Calculated properties

Formula & Symmetry & Case & Functional & Remark & Theoretical electronic band gap [eV] & observed \\
\hline
rock-salt SnTe & Fm-3m, No. 225 & +1% isotropic strain within the (001) plane & DFT-PBE & doubtful: the gap is so narrow that the bands may be crossed or inverted & 0.12 & unstrained SnTe (NaCl type, Fm-3m): band gap 0.3 eV \\
Hg3SSeTe & P3m1, No. 156 & - & rSCAN & - & 0.00 & - \\
CdCaCl4 & - & sheet & HSE06@PBE & - & 5.38 & - \\
Cu2InGaO4 & C2/m, No. 12 & - & DFT-PBEsol & - & 0.49 & - \\
Pd2Pt2GeSi & P-6m2, No. 187 & with the lattice vectors of Pd2Ni2GeSi & DFT-PBEsol & - & 0.00 & - \\
marcasite-type FeSe2 & Pnnm & - & DFT-PBEsol & - & 0.31 & band gap 0.9 eV \\
cubic perovskite SrNbO3 & Pm-3m & +2% uniaxial strain along [001] & DFT-PBE & - & 0.00 & - \\
AlB7P8 & P-6m2, No. 187 & at 4 gigapascals & r²SCAN+rVV10 & - & 0.00 & - \\